Calculated properties

Q: What does r²SCAN give for neutral antisite Al on the La sublattice (AlLa) in LaY2AlC (P4/mmm) (40-atom supercell, elemental reference states)?
A: The defect formation energy is 1.33 eV.

Q: What does PET-OMAD-S (machine-learned potential) give for CaMgAu2 (R-3m)?
A: The bulk modulus is 45 GPa.

Q: What does HSE give for the (110) face of Zr2TiCu (P4/mmm) (film thickness 10.8 Å)?
A: The work function is 3.85 eV.

Task: estimate the WC result for VGa2 (Fddd) (remark: doubtful: it includes the strain energy of another functional's geometry).
Answer: energy of formation -0.06 eV/atom